hafnium titanium oxide (HfTiO₄) [P2/c] | MACE-MPA-0+D3(BJ) (machine-learned potential) | volume 13 Å³ per atom
Ba-122 (BaFe₂As₂), (101)-oriented surface, t_film = 7.6 Å | PW91 (remark: doubtful) | calculated band gap 0.0 eV; vs experimental value: bulk BaFe2As2 (phase not stated): band gap 0 eV (a metal, no gap)